We ran G0W0@r2SCAN+U with spin-orbit coupling on tetragonal spinel copper chromite (start: r²SCAN+U) and found that its G0W0(r2SCAN+U) quasiparticle gap including SOC is 1.51 eV and its energy separation between spin-up and spin-down CBMs from one-shot GW on r2SCAN+U with spin-orbit interaction is 1.68 eV.